First-principles data

a-InGaZnO (In:Ga:Zn = 2:3:1), O atom (of a hydroxyl; neighbours In at 2.09 Å (which has 6 O), Ga at 2.15 Å (5 O), In at 2.29 Å (6 O); H at 0.978 Å; 0.98 Å from the defect) at interstitial H (charge +1; as a hydroxyl; nearest metals Ga at 2.5 Å, In at 2.6 Å, Ga at 2.7 Å, In at 2.9 Å and Ga at 2.9 Å), smeared by 1 eV, energy axis anchored to the peak position measured for ZnO / r2SCAN with a full core hole (remark: such values missed their lab check; a learned potential made the glass) / rising-edge energy at 0.25 Mb in the O K-edge absorption spectrum: 533.77 eV / center of mass of the O K-edge XAS spectrum between 528 and 548 eV: 539.40 eV / X-ray absorption peak energy Ep (O K edge, 1st of 2 peaks): 535.4 eV / O K-edge XAS peak position (peak 2 of 2): 538.1 eV
InGaZnO4 quenched into the amorphous state at 270 K ps⁻¹, O atom (of a hydroxyl; neighbours Zn at 2.05 Å (which has 4 O), In at 2.22 Å (5 O), In at 2.25 Å (6 O); H at 0.966 Å; 0.97 Å from the defect) at interstitial H (charge +1; as a hydroxyl; nearest metals Zn at 2.5 Å, In at 2.8 Å, In at 2.8 Å, Ga at 3.0 Å and In at 3.1 Å), smeared by 1 eV, energy axis anchored to the peak position measured for ZnO / r2SCAN with a full core hole (remark: such values missed their lab check; a learned potential made the glass) / rising-edge energy at 0.25 Mb in the O K-edge absorption spectrum: 533.66 eV / center of mass of the O K-edge XAS spectrum between 528 and 548 eV: 539.44 eV / X-ray absorption peak energy Ep (O K edge, 1st of 2 peaks): 535.1 eV / O K-edge XAS peak position (peak 2 of 2): 540.6 eV
a-InGaZnO (In:Ga:Zn = 3:2:1), mean spectrum of 8 random O atoms, pristine, quenched model 6, 1 eV broadening, energies calibrated against the measured ZnO peak / r2SCAN with a full core hole (remark: such values missed their lab check; a learned potential made the glass) / rising-edge energy at 0.25 Mb in the O K-edge absorption spectrum: 531.70 eV / center of mass of the O K-edge XAS spectrum between 528 and 548 eV: 538.50 eV / O K-edge absorption peak energy (single peak): 533.4 eV
a-GaZnO (Ga:Zn = 5:1), O atom (of a hydroxyl; neighbours Ga at 1.84 Å (which has 4 O), Ga at 1.95 Å (5 O); H at 0.977 Å; 0.98 Å from the defect) at interstitial H (charge +1; as a hydroxyl; nearest metals Ga at 2.4 Å, Ga at 2.4 Å, Ga at 2.8 Å, Zn at 2.9 Å and Ga at 3.0 Å), smeared by 1 eV, energy axis anchored to the peak position measured for ZnO / LAK with a full core hole on r2SCAN geometries (remark: such values missed their lab check; a learned potential made the glass) / rising-edge energy at 0.25 Mb in the O K-edge absorption spectrum: 534.45 eV / center of mass of the O K-edge XAS spectrum between 528 and 548 eV: 539.77 eV / X-ray absorption peak energy Ep (O K edge, 1st of 2 peaks): 536.3 eV / O K-edge XAS peak position (peak 2 of 2): 542.2 eV
a-InGaZnO (In:Ga:Zn = 1:4:1), O atom (of those within 4 Å) whose 1s level changes most at an O vacancy (charge +2) / r2SCAN with half a core hole (remark: such values missed their lab check; a learned potential made the glass; most sites include a lasting rearrangement of the glass) / O K-edge XAS onset energy averaged over 34 sites (at a cross section of 0.25 Mb, broadened by 1 eV, aligned to the experimental ZnO peak): 532.26 eV / minimum O K-edge absorption onset over 34 sites (cross-section threshold 0.25 Mb, 1 eV broadening, calibrated to the measured ZnO peak): 531.34 eV / highest site-resolved O K-edge NEXAFS onset (34 sites, threshold of 0.25 Mb, spectra broadened by 1 eV and calibrated to the experimental peak of ZnO): 533.45 eV / O K-edge onset std. dev. (1σ, 34 sites): 0.59 eV / average O K-edge XAS onset for the 4 atoms with 2 Ga and 1 Zn nearest neighbors (σ_abs = 0.25 Mb, 1 eV broadening, calibrated against the measured peak of ZnO): 532.29 eV / O K-edge onset for O bonded to 3 Ga (σ = 0.25 Mb, 1 eV broadening, calibrated to expt. ZnO peak, avg. of 11 sites): 532.67 eV
a-InZnO (In:Zn = 1:2), O atom (neighbours In at 2.04 Å (which has 5 O), In at 2.10 Å (6 O), In at 2.20 Å (5 O), Zn at 2.40 Å (5 O)), pristine, quenched model 4, 1 eV broadening, energies calibrated against the measured ZnO peak / LAK with a full core hole on r2SCAN geometries (remark: such values missed their lab check; a learned potential made the glass) / rising-edge energy at 0.25 Mb in the O K-edge absorption spectrum: 531.05 eV / center of mass of the O K-edge XAS spectrum between 528 and 548 eV: 538.52 eV / X-ray absorption peak energy Ep (O K edge, 1st of 5 peaks): 533.4 eV / O K-edge XAS peak position (peak 2 of 5): 536.7 eV / energy of the 3rd of 5 peaks in the O K-edge XAS spectrum: 540.0 eV / energy position of peak 4 of 5 in the O K-edge X-ray absorption near-edge structure: 541.4 eV